compound	space group	case	functional	remark	surface energy [J/m²]
(0001)-oriented MoO$_{2}$ surface	P6$_{3}$/mmc, No. 194	-	r²SCAN+rVV10	-	0.21
(011)-oriented PtIn$_{14}$Ge$_{6}$S$_{28}$ surface	P$\bar{1}$, No. 2	-	DFT-r2SCAN	-	0.26
(001)-oriented TlCoRhO$_{4}$ surface	Pnma, No. 62	-	DFT-r2SCAN	-	0.24
(001)-oriented RaLa$_{2}$O$_{4}$ surface	Pnma, No. 62	-	DFT-r2SCAN	-	0.65
(110)-oriented ordered In$_{0.5}$GaAl$_{0.5}$O$_{3}$ surface	C2/c, No. 15	-	DFT-r2SCAN	-	1.13
(012)-oriented K$_{2}$CuVSe$_{4}$ surface	Fddd, No. 70	-	DFT-r2SCAN	-	0.19
(10$\bar{1}$0)-oriented Pt$_{7}$IrO$_{15}$F surface	P3$_{2}$, No. 145	-	DFT-r2SCAN	-	1.72
(010)-oriented Ba$_{2}$Nb$_{2}$O$_{7}$ surface	Cmc2$_{1}$, No. 36	-	DFT-PBEsol	-	0.29
(1$\bar{1}$0)-oriented SrCaYTaO$_{6}$ surface	P$\bar{1}$, No. 2	-	DFT-r2SCAN	-	1.23
(501)-oriented RbNb$_{3}$Mo$_{2}$O$_{14}$ surface	Imm2, No. 44	-	DFT-r2SCAN	may be polar	0.78
(010)-oriented SrY$_{9}$Ga$_{2}$S$_{8}$ surface	P2/m, No. 10	-	DFT-PBEsol	-	0.71
SrNi2P4	I4/mmm	(312) surface, no spin	DFT-r2SCAN	-	0.84
(010)-oriented YSnGe surface	Cmcm, No. 63	-	DFT-r2SCAN	-	0.99
Cd2TeS	R3m	(11-20) surface	r²SCAN+rVV10	-	0.35
TlAgZnSiS4	I-4	(100) surface	r²SCAN+rVV10	-	0.38
(001)-oriented CsLaIr$_{4}$Si$_{4}$ surface	P4/mmm, No. 123	-	DFT-r2SCAN	-	0.35
(001)-oriented LiAl$_{2}$AsS$_{2}$ surface	I$\bar{4}$m2, No. 119	-	r²SCAN+rVV10	-	0.64
(114)-oriented TiV$_{2}$Tc$_{2}$ surface	I4/mmm, No. 139	-	DFT-r2SCAN	-	3.17
(001)-oriented Zr$_{2}$Te surface	P4/nmm, No. 129	-	DFT-r2SCAN	-	0.09
monoclinic InVO4	C2/m	(110) surface	r²SCAN+rVV10	-	0.59
(01$\bar{1}$2)-oriented Ba$_{2}$SrMgTa$_{2}$O$_{9}$ surface	P$\bar{3}$m1, No. 164	-	DFT-r2SCAN	-	1.05
CoCuBeSi	F-43m	(331) surface	DFT-r2SCAN	-	1.54
(21$\bar{3}$1)-oriented La$_{2}$Pd$_{6}$B surface	R$\bar{3}$m, No. 166	-	DFT-r2SCAN	-	1.21
(041)-oriented YNi$_{4}$Ru surface	Cmmm, No. 65	-	DFT-r2SCAN	-	2.12
(01$\bar{1}$2)-oriented Ca$_{4}$HfO$_{6}$ surface	R$\bar{3}$c, No. 167	-	DFT-r2SCAN	-	1.08
(10$\bar{1}$2)-oriented BaMg$_{3}$Sb$_{3}$ surface	P6$_{3}$/mmc, No. 194	-	DFT-r2SCAN	-	0.31
U2Co3Be	P63/mmc	(10-13) surface, no spin	DFT-PBEsol	-	2.62
(110)-oriented Mg(BF$_{4}$)F surface	C2/c, No. 15	-	r²SCAN+rVV10	-	0.39
La2Te2O7	Fd-3m	(110) surface	DFT-r2SCAN	perhaps lowered by a distortion	0.24
(10$\bar{1}$)-oriented ScTiNiSi$_{2}$ surface	C2/m, No. 12	spin-restricted	DFT-r2SCAN	-	1.89
(110)-oriented SrGeN$_{2}$ surface	I$\bar{4}$2d, No. 122	-	DFT-r2SCAN	-	1.19
(110)-oriented Sr$_{2}$SnSe$_{4}$ surface	Ama2, No. 40	-	r²SCAN+rVV10	-	0.43